| Crystal | Symmetry | Case | Functional | Remark | Result |
|---|---|---|---|---|---|
| Ti3GaN2 | P63/mmc, no. 194 | - | DFT-PBEsol | - | ρ 5.78 g/cm^3; decomposition energy (negative if stable) 20 meV/atom; N(EF) 0.54 per eV per atom |
| Zn2P2Se6 | C2/m, no. 12 | - | r²SCAN+rVV10 | - | modulus of rigidity 18 GPa; modulus of elasticity 45 GPa |
| SrLaO4 | Cm, no. 8 | (201) slab | r²SCAN+rVV10 | - | surface formation energy 0.8 J/m² |
| V8RuCu7O32 | P1, no. 1 | - | HSE06+D3 | the magnetic order is undecided | total magnetic moment per atom 0.1 μB/atom |
| Zr4CuS8 | P3m1, no. 156 | - | DFT (r2SCAN) | - | compression modulus 47 GPa |
| 1T-ZrTe2 | - | - | r²SCAN+D4 | - | modulus of rigidity 18 GPa; modulus of elasticity 43 GPa |
| ScRu2Sb | Fm-3m | - | r²SCAN+rVV10 | - | E_form -0.7 eV atom⁻¹ |
| BiRhNa | P4/nmm, no. 129 | - | DFT (r2SCAN) | - | V/N 23 Å^3/atom |
| ordered BaHf0.5Ti0.5O3 | P4mm, no. 99 | - | r²SCAN+rVV10 | - | modulus of rigidity 105 GPa; modulus of elasticity 258 GPa |
| Ni5Y2Si3 | Ibam, no. 72 | - | DFT (r2SCAN) | - | compression modulus 147 GPa |
| Bi11SbF36 | C2 | (100) surface | DFT (r2SCAN) | - | surface formation energy 0.5 J/m² |
| Co2As2O7 | P21/c, no. 14 | - | r²SCAN+U | - | computed band gap Eg 2.8 eV |